First-principles data

rhombohedral In₄NiPt₂(10-11) slab (R-3m), 3.6 Å film | GGA-PBEsol | surface energy per unit area: 0.9 J/m^2
rhombohedral YSr₂SbO₆(11-20) slab (R-3), 8.8 Å film | vdW-DF2 (remark: doubtful: it includes the strain energy of another functional's geometry) | surface energy per unit area: 1.2 J/m^2
cubic RhZrAs(110) slab (F-43m), 10.7 Å film | LDA (remark: doubtful: it includes the strain energy of another functional's geometry) | surface energy per unit area: 2.0 J/m^2
rhombohedral Au₂Pd(10-11) slab (R-3m), 13.5 Å film | AM05 (remark: doubtful: it includes the strain energy of another functional's geometry) | surface energy per unit area: 1.6 J/m^2
tetragonal Ag₅SF₄(100) slab (I4/m), 7.8 Å film | SevenNet-0 (machine-learned potential) | surface energy per unit area: 0.3 J/m^2
tetragonal ZnRuZr₂(110) slab (P4/mmm), 9.2 Å film | r²SCAN | surface energy per unit area: 1.8 J/m^2
tetragonal gallium arsenide (GaAs) (P4₂/mnm), (100) surface, 6.9 Å film | SCAN+rVV10 (remark: doubtful: it includes the strain energy of another functional's geometry) | surface energy per unit area: 0.5 J/m^2 [experimental value: GaAs (zinc-blende, F-43m): surface energy = 0.86 J/m² ((110) face)]
rhombohedral Ti₂MgC(11-20) slab (R-3m), 7.7 Å film | r2SCAN+D3(BJ) (remark: doubtful: it includes the strain energy of another functional's geometry) | surface energy per unit area: 2.5 J/m^2